Computed values

r2SCAN predicts that Pd substituting for Ni in CoFeNiO$_{4}$ [Imma] (1 in 4) (remark: doubtful: the cells may be in different spin or electronic states, so their differences needn't come from the stated change) has a net μ$_{spin}$ per cell of 24 μB.

r2SCAN predicts that W substituting for Sn in Sr2SnO4 [P42/ncm] (1 in 4) has a net μ$_{spin}$ per cell of 2 μB and a maximum local spin moment of 1.023 μB.

PBEsol predicts that a neutral Mg vacancy in MgZnAl4O8 [R3m] (56-atom cell) has a net μ$_{spin}$ per cell of 2 μB and a maximum local spin moment of 0.275 μB.

PBEsol predicts that Au substituting for In in delafossite CuInO2 [R-3m] (1 in 7) has a net μ$_{spin}$ per cell of 2 μB and a maximum local spin moment of 0.685 μB.

rVV10 gives Cd substituting for Ga (site 2 of 4) in Ga4Se3S [P-6m2] (12.5% Cd) (remark: doubtful) a net μ$_{spin}$ per cell of 0.314 μB and a maximum local spin moment of 0.125 μB.

r2SCAN predicts that a neutral Hf vacancy in Cs2Ag2HfSe4 [C222] (36-atom cell) has a net μ$_{spin}$ per cell of 2 μB and a maximum local spin moment of 0.261 μB.

r2SCAN gives the neutral Li interstitial in FePO$_{4}$ (iron(III) phosphate) [P$\bar{1}$] (36-atom cell) (remark: doubtful) a net μ$_{spin}$ per cell of 0.173 μB and a maximum local spin moment of 3.981 μB.

LDA (VWN) gives Zn substituting for Ni (site 1 of 2) in Pt$_{5}$Ni$_{3}$ [P4/mmm] (16.7% Zn) (remark: doubtful) a net μ$_{spin}$ per cell of 3.825 μB.

PBEsol gives Nb substituting for W in HfWO$_{5}$ [Cc] (1 in 4) a net μ$_{spin}$ per cell of 1 μB and a maximum local spin moment of 0.264 μB.

PBEsol gives the neutral H vacancy (site 1 of 2) in RbSiH$_{3}$ (silyl rubidium) [P2$_{1}$/m] (30-atom cell) a net μ$_{spin}$ per cell of 1 μB and a maximum local spin moment of 0.082 μB.

r2SCAN predicts that Ge substituting for In (next to 3 As and 1 P) in In2Al4P3As3 [P3m1] (1 in 8) (remark: doubtful: the moment doesn't fit the electron count, so bands are partly filled on this k-mesh) has a net μ$_{spin}$ per cell of 0.556 μB and a maximum local spin moment of 0.082 μB.

r²SCAN+rVV10 predicts that the neutral Co vacancy in LiZrCoGe [F$\bar{4}$3m] (32-atom cell) has a net μ$_{spin}$ per cell of 1 μB and a maximum local spin moment of 0.248 μB.

r²SCAN+rVV10 predicts that Ba substituting for K in KFeFCl2 [P4/mmm] (1 in 6) (remark: doubtful) has a net μ$_{spin}$ per cell of 0.000 μB and a maximum local spin moment of 3.405 μB.

LDA predicts that Ba substituting for La in orthorhombic lanthanum orthotantalate (1 in 4) has a net μ$_{spin}$ per cell of 0.999 μB and a maximum local spin moment of 0.326 μB.

HLE16 gives Bi substituting for vanadium in MgVO$_{3}$ [Cmcm] (1 in 8) a net μ$_{spin}$ per cell of 5.997 μB and a maximum local spin moment of 1.376 μB.

TPSS gives Mn substituting for Li (site 2 of 2) in Li$_{6}$CoO$_{4}$ [P4$_{2}$/nmc] (8.33% Mn) (remark: doubtful: the moment doesn't fit the electron count, so bands are partly filled on this k-mesh) a net μ$_{spin}$ per cell of 8.136 μB and a maximum local spin moment of 3.537 μB.